First-principles data

| formula | case | method | remark | result |
|---|---|---|---|---|
| amorphous HfO2 with 6.7 OH per nm² | reaction O-[C6H11]* + HfCl4 → O-HfCl3* + [C6H11]Cl at a full inhibitor layer of 3-hexyne (bound by hexyne + H* → C6H11*; 2.5 per nm²), 1.19 nm² cell | rev-vdW-DF2//r2SCAN+rVV10 | not checked against measurements; from a constrained structure, not a true saddle; one patch of a glass that a learned potential made | ETS relative to the separated reactants 0.82 eV; energy barrier with respect to the adsorbed state 1.88 eV |
| SiO2 with an amorphous structure | reaction Si-O + NH3 → Si-NH2 + H-O of one molecule with one Si-O bond, one representative site, d(Si–O) = 1.61 Å, ∠Si–O–Si = 158°, attacked Si bound to 4 O, leaving O to 2 Si | PBE0-D3(BJ) on r2SCAN+rVV10 geometries | barely checked against measurements; a learned potential made the glass; probably about 0.2 eV too low, to judge by coupled cluster on molecules | transition state energy ETS (referenced to the free gas and pristine glass) 1.73 eV |